First-principles data

| Formula | Space group | Functional | Result |
|---|---|---|---|
| AgBiO7P2 | P21/c | r2SCAN | effective hole mass 21° away from the [101] direction 8.9 m_0; effective mass of holes in the b direction 16 m_0; mh* (22° from a) 32 m_0 |
| CrP2RhSr | I-4m2 | r2SCAN | largest magnetic moment from the spin density integrated over an atomic sphere 2.37 μ_B |
| C8H7CoNO5 | P-1 | r2SCAN+rVV10 | ΔEf -0.6 eV/atom |
| cubic lithium bismuthide | Fm-3m | r2SCAN | VB1–VB2 splitting 0.00 eV |
| CrRh6Ru | P4/mmm | r2SCAN | average Bader charge of Cr 1.00 e; average Bader charge of Ru 0.23 e; average Bader charge of Rh -0.21 e |
| Br7SeY3 | P3m1 | r2SCAN+rVV10 | in-plane (ab) hole effective mass 12 m_0; hole eff. mass (c direction) 1.4 m_0 |
| In3Mg | Pm-3m | r2SCAN | incompressibility 46 GPa |
| BrFHg3 | Imm2 | r2SCAN+rVV10 shifted to the HSE06 gap | n(0) 2.64; optical permittivity ε_opt 6.99; n(589 nm) 2.86; optical anisotropy Δn in the long-wavelength limit 1.138; birefringence (λ = 589 nm) 1.289; energy at which direct absorption first reaches 1 per micrometre 1.54 eV |
| Cu2Na2PuSe4 | C2/m | r2SCAN | density of electronic states at εF 0.45 per eV per atom |
| Ba3Ga2Si2 | Immm | r2SCAN | elastic stiffness C44 22.9 GPa; elastic stiffness C55 14.6 GPa; elastic stiffness C66 35.5 GPa |
| Eu2GeNi4Si3 | P4mm | r2SCAN | number of 4s electrons per germanium atom in filled states 1.3; normalized first moment of the occupied Ge 4s projected density of states about EF -9.12 eV; number of 4p electrons per germanium atom in filled states 2.9; normalized first moment of the occupied Ge 4p projected density of states about EF -3.24 eV; number of 3p electrons per silicon atom in filled states 2.9; normalized first moment of the occupied Si 3p projected density of states about EF -3.33 eV |
| ScHf3Zr3N8 | R-3m | r2SCAN | ΔEf -1.9 eV/atom |